First-principles data

Within r2SCAN with half a core hole, an O atom (neighbours Ga at 1.77 Å (which has 4 O), Ga at 1.79 Å (4 O)) in a-Ga-Zn-O (cation ratio Ga:Zn = 5:1) (quenched, defect-free, sample ID 2, 1 eV broadening applied, energy calibrant: measured ZnO peak) (remark: not checked against measurements; a learned potential made the glass) is found to have an O K-edge absorption cross section at the 1st of 3 peaks of 0.94 Mb, an oxygen K-edge photoabsorption cross section at peak 2 of 3 of 1.03 Mb and an absolute height of the 3rd of 3 oxygen K-edge absorption peaks of 0.61 Mb.
Within LAK with a full core hole on r2SCAN geometries, an O atom (neighbours Zn at 1.95 Å (which has 4 O), Ga at 1.98 Å (5 O), Zn at 2.08 Å (4 O), In at 2.48 Å (6 O)) in amorphous multicomponent oxide with In, Ga and Zn cations in a mole ratio of 1:1:2 (quenched, defect-free, sample ID 6, 1 eV broadening applied, energy calibrant: measured ZnO peak) (remark: not checked against measurements; a learned potential made the glass) is found to have an O K-edge absorption cross section at the 1st of 2 peaks of 1.19 Mb and an oxygen K-edge photoabsorption cross section at peak 2 of 2 of 0.40 Mb.
The mean spectrum of 8 random O atoms in amorphous multicomponent oxide with In, Ga and Zn cations in a mole ratio of 5:1:6 (quenched, defect-free, sample ID 6, 1 eV broadening applied, energy calibrant: measured ZnO peak) was studied in r2SCAN with half a core hole (remark: not checked against measurements; a learned potential made the glass), where its O K-edge absorption cross section at the 1st of 2 peaks equals 0.93 Mb and its oxygen K-edge photoabsorption cross section at peak 2 of 2 equals 0.95 Mb.
Within r2SCAN with a full core hole, an O atom (neighbours Ga at 1.82 Å (which has 4 O), Ga at 1.94 Å (5 O), Zn at 1.99 Å (4 O)) in amorphous InGaZnO4 (cooled at 270 K/ps) (defect-free, quenched sample 8, 1 eV broadening, energy scale calibrated to ZnO's measured peak) (remark: not checked against measurements; a learned potential made the glass) is found to have an O K-edge absorption cross section at the 1st of 4 peaks of 1.11 Mb, an oxygen K-edge photoabsorption cross section at peak 2 of 4 of 0.65 Mb, an absolute height of the 3rd of 4 oxygen K-edge absorption peaks of 0.60 Mb and an O K-edge absorption cross section at the 4th of 4 peaks of 0.67 Mb.
Within r2SCAN with a full core hole, an O atom (neighbours Ga at 1.87 Å (which has 4 O), Ga at 1.93 Å (4 O), In at 2.13 Å (6 O); 1.46 Å from the defect) at an O vacancy (charge +2; the missing O was bonded to 1 In and 2 Ga; nearest metals Ga at 1.7 Å, In at 2.4 Å, Ga at 2.9 Å, Ga at 3.0 Å and In at 3.4 Å) in amorphous multicomponent oxide with In, Ga and Zn cations in a mole ratio of 3:2:1 (broadened by 1 eV, energy scale aligned to the experimental peak of ZnO) (remark: not checked against measurements; a learned potential made the glass; includes a lasting rearrangement of the glass) is found to have an O K-edge absorption cross section at the 1st of 2 peaks of 1.41 Mb and an oxygen K-edge photoabsorption cross section at peak 2 of 2 of 0.84 Mb.
Within LAK with a full core hole on r2SCAN geometries, an O atom (neighbours Ga at 1.81 Å (which has 4 O), Zn at 1.98 Å (4 O), In at 2.08 Å (5 O)) in amorphous multicomponent oxide with In, Ga and Zn cations in a mole ratio of 1:4:1 (quenched, defect-free, sample ID 4, 1 eV broadening applied, energy calibrant: measured ZnO peak) (remark: not checked against measurements; a learned potential made the glass) is found to have an O K-edge absorption cross section at the 1st of 3 peaks of 0.89 Mb, an oxygen K-edge photoabsorption cross section at peak 2 of 3 of 0.81 Mb and an absolute height of the 3rd of 3 oxygen K-edge absorption peaks of 0.42 Mb.
An O atom (neighbours Ga at 1.82 Å (which has 4 O), Zn at 1.93 Å (4 O), Zn at 1.94 Å (4 O)) in a-Ga-Zn-O (cation ratio Ga:Zn = 2:1) (quenched, defect-free, sample ID 2, 1 eV broadening applied, energy calibrant: measured ZnO peak) was studied in LAK with a full core hole on r2SCAN geometries (remark: not checked against measurements; a learned potential made the glass), where its O K-edge absorption cross section at the 1st of 2 peaks equals 1.21 Mb and its oxygen K-edge photoabsorption cross section at peak 2 of 2 equals 0.40 Mb.
An O atom (neighbours Zn at 1.94 Å (which has 4 O), Zn at 1.99 Å (4 O), Zn at 2.10 Å (5 O), In at 2.15 Å (6 O); 3.1 Å from the defect) at an O vacancy (charge +2; the missing O was bonded to 4 Zn; nearest metals Zn at 2.2 Å, Zn at 2.2 Å, Zn at 2.3 Å, Zn at 2.6 Å and In at 2.9 Å) in a-In-Zn-O (cation ratio In:Zn = 1:5) (broadened by 1 eV, energy scale aligned to the experimental peak of ZnO) was studied in r2SCAN with a full core hole (remark: not checked against measurements; a learned potential made the glass), where its O K-edge absorption cross section at the 1st of 2 peaks equals 0.98 Mb and its oxygen K-edge photoabsorption cross section at peak 2 of 2 equals 0.66 Mb.
Within LAK with a full core hole on r2SCAN geometries, an O atom (neighbours Ga at 1.88 Å (which has 5 O), Zn at 1.97 Å (4 O), Zn at 2.01 Å (4 O), Ga at 2.06 Å (5 O)) in amorphous multicomponent oxide with In, Ga and Zn cations in a mole ratio of 2:3:1 (quenched, defect-free, sample ID 5, 1 eV broadening applied, energy calibrant: measured ZnO peak) (remark: not checked against measurements; a learned potential made the glass) is found to have an O K-edge absorption cross section at the 1st of 4 peaks of 1.31 Mb, an oxygen K-edge photoabsorption cross section at peak 2 of 4 of 0.86 Mb, an absolute height of the 3rd of 4 oxygen K-edge absorption peaks of 0.60 Mb and an O K-edge absorption cross section at the 4th of 4 peaks of 0.45 Mb.
Within r2SCAN with a full core hole, an O atom (neighbours Ga at 1.90 Å (which has 4 O), In at 2.09 Å (5 O), In at 2.22 Å (6 O), In at 2.43 Å (6 O); 2.0 Å from the defect) at an O vacancy (charge +2; the missing O was bonded to 2 In and 1 Ga; nearest metals Ga at 1.7 Å, In at 2.1 Å, In at 2.3 Å, In at 3.2 Å and Ga at 3.3 Å) in amorphous multicomponent oxide with In, Ga and Zn cations in a mole ratio of 3:1:1 (broadened by 1 eV, energy scale aligned to the experimental peak of ZnO) (remark: not checked against measurements; a learned potential made the glass) is found to have an O K-edge absorption cross section at the 1st of 2 peaks of 1.27 Mb and an oxygen K-edge photoabsorption cross section at peak 2 of 2 of 0.81 Mb.
Within r2SCAN with a full core hole, an O atom (neighbours Zn at 2.04 Å (which has 4 O), In at 2.07 Å (5 O), In at 2.16 Å (6 O), In at 2.52 Å (6 O); 2.38 Å from the defect) at an O vacancy (charge +2; the missing O was bonded to 4 In; nearest metals In at 2.4 Å, In at 2.4 Å, In at 2.5 Å, In at 2.6 Å and Zn at 3.7 Å) in a-In-Zn-O (cation ratio In:Zn = 5:1) (broadened by 1 eV, energy scale aligned to the experimental peak of ZnO) (remark: not checked against measurements; a learned potential made the glass) is found to have an O K-edge absorption cross section at the 1st of 4 peaks of 0.95 Mb, an oxygen K-edge photoabsorption cross section at peak 2 of 4 of 0.75 Mb, an absolute height of the 3rd of 4 oxygen K-edge absorption peaks of 0.58 Mb and an O K-edge absorption cross section at the 4th of 4 peaks of 0.41 Mb.
An O atom (neighbours Ga at 1.85 Å (which has 4 O), Ga at 1.92 Å (4 O), In at 2.11 Å (5 O); 2.26 Å from the defect) at an O vacancy (charge +2; the missing O was bonded to 1 In and 2 Ga; nearest metals Ga at 2.0 Å, Ga at 2.3 Å, In at 2.5 Å, Ga at 2.9 Å and Ga at 3.1 Å) in a-In-Ga-O (cation ratio In:Ga = 1:2) (broadened by 1 eV, energy scale aligned to the experimental peak of ZnO) was studied in LAK with a full core hole on r2SCAN geometries (remark: not checked against measurements; a learned potential made the glass), where its O K-edge absorption cross section at the 1st of 4 peaks equals 0.89 Mb, its oxygen K-edge photoabsorption cross section at peak 2 of 4 equals 0.95 Mb, its absolute height of the 3rd of 4 oxygen K-edge absorption peaks equals 1.00 Mb and its O K-edge absorption cross section at the 4th of 4 peaks equals 0.31 Mb.
Within r2SCAN with half a core hole, an O atom (neighbours Ga at 1.81 Å (which has 4 O), Zn at 1.91 Å (4 O), Zn at 1.91 Å (4 O)) in a-Ga-Zn-O (cation ratio Ga:Zn = 1:1) (quenched, defect-free, sample ID 6, 1 eV broadening applied, energy calibrant: measured ZnO peak) (remark: not checked against measurements; a learned potential made the glass) is found to have an O K-edge absorption cross section at the 1st of 4 peaks of 1.05 Mb, an oxygen K-edge photoabsorption cross section at peak 2 of 4 of 1.00 Mb, an absolute height of the 3rd of 4 oxygen K-edge absorption peaks of 0.82 Mb and an O K-edge absorption cross section at the 4th of 4 peaks of 0.63 Mb.
An O atom (neighbours Ga at 1.79 Å (which has 3 O), Ga at 1.87 Å (4 O), Zn at 2.01 Å (4 O); 3.62 Å from the defect) at an O vacancy (charge +2; the missing O was bonded to 1 In, 1 Ga and 1 Zn; nearest metals In at 2.1 Å, Zn at 2.3 Å, Ga at 2.6 Å, Ga at 3.7 Å and Ga at 3.9 Å) in amorphous multicomponent oxide with In, Ga and Zn cations in a mole ratio of 1:2:1 (broadened by 1 eV, energy scale aligned to the experimental peak of ZnO) was studied in LAK with a full core hole on r2SCAN geometries (remark: not checked against measurements; a learned potential made the glass), where its O K-edge absorption cross section at the 1st of 2 peaks equals 0.98 Mb and its oxygen K-edge photoabsorption cross section at peak 2 of 2 equals 0.80 Mb.
An O atom (neighbours Ga at 1.85 Å (which has 4 O), Zn at 1.87 Å (4 O), In at 2.21 Å (5 O)) in amorphous multicomponent oxide with In, Ga and Zn cations in a mole ratio of 2:1:3 (quenched, defect-free, sample ID 1, 1 eV broadening applied, energy calibrant: measured ZnO peak) was studied in LAK with a full core hole on r2SCAN geometries (remark: not checked against measurements; a learned potential made the glass), where its O K-edge absorption cross section at the 1st of 3 peaks equals 0.76 Mb, its oxygen K-edge photoabsorption cross section at peak 2 of 3 equals 0.87 Mb and its absolute height of the 3rd of 3 oxygen K-edge absorption peaks equals 0.63 Mb.
Within r2SCAN with half a core hole, an O atom (of a hydroxyl; neighbours Zn at 1.99 Å (which has 4 O), Ga at 2.01 Å (4 O), Zn at 2.25 Å (4 O); H at 0.992 Å; 0.99 Å from the defect) at interstitial H (charge +1; as a hydroxyl; nearest metals Zn at 2.4 Å, Ga at 2.4 Å, Zn at 2.6 Å, In at 2.7 Å and Ga at 3.3 Å) in amorphous multicomponent oxide with In, Ga and Zn cations in a mole ratio of 1:1:4 (broadened by 1 eV, energy scale aligned to the experimental peak of ZnO) (remark: not checked against measurements; a learned potential made the glass; includes a lasting rearrangement of the glass) is found to have an absorption cross-section at the only O K-edge peak of 1.93 Mb.
An O atom (neighbours Ga at 1.85 Å (which has 4 O), Zn at 1.90 Å (4 O), Zn at 1.91 Å (4 O)) in amorphous multicomponent oxide with In, Ga and Zn cations in a mole ratio of 1:3:6 (quenched, defect-free, sample ID 6, 1 eV broadening applied, energy calibrant: measured ZnO peak) was studied in r2SCAN with a full core hole (remark: not checked against measurements; a learned potential made the glass), where its O K-edge absorption cross section at the 1st of 2 peaks equals 1.23 Mb and its oxygen K-edge photoabsorption cross section at peak 2 of 2 equals 0.41 Mb.
The mean spectrum of 8 random O atoms in amorphous Ga-Zn oxide (Ga:Zn = 1:5) (defect-free, quenched sample 3, 1 eV broadening, energy scale calibrated to ZnO's measured peak) was studied in LAK with a full core hole on r2SCAN geometries (remark: not checked against measurements; a learned potential made the glass), where its absorption cross-section at the only O K-edge peak equals 1.00 Mb.